Calculated properties

Crystal; Symmetry; Theory; Conduction-band effective mass [m_e]
YCuTe2; P3m1; r2SCAN meta-GGA; 0.52